HSE06+D3(BJ)//r²SCAN+rVV10 run on Ti_2 on Si(111):CH3, one CH3 per outermost Si atom, no reaction with the surface (remark: the same calculation in r2SCAN+rVV10 missed its lab check; may include a change of the surface itself; an atom lies within the surface; rests on an intact structure that is metastable against reacting with the surface; the flat form isn't level) finished: energy of the heaped or upright form less the flat-lying form = 1.44 eV
RPBE run on supported Fe_4 cluster on bare TiN(100), no reaction with the surface (remark: the same calculation in r2SCAN+rVV10 missed its lab check; the heaped form may be barely stable, or a saddle; its magnetic state differs between methods) finished: energy of the heaped or upright form less the flat-lying form = 0.53 eV
rev-vdW-DF2 run on a 5-atom Ni cluster on α-cristobalite SiO2(101) with 4.9 F per nm², unreacted with the surface (remark: the same calculation in r2SCAN+rVV10 missed its lab check; a lower flat form between the capping groups may have been missed) finished: energy of the heaped or upright form less the flat-lying form = -1.51 eV
rev-vdW-DF2 run on a 6-atom Ti cluster on monolayer MoS2, unreacted with the surface (remark: the same calculation in r2SCAN+rVV10 missed its lab check; rests on an intact structure that is metastable against reacting with the surface) finished: energy of the heaped or upright form less the flat-lying form = -0.07 eV
RPBE run on cluster of 6 Au atoms on Ru(0001), no reaction with the surface (remark: the same calculation in r2SCAN+rVV10 missed its lab check; a larger cell may hold a lower, longer shape) finished: energy of the heaped or upright form less the flat-lying form = 0.37 eV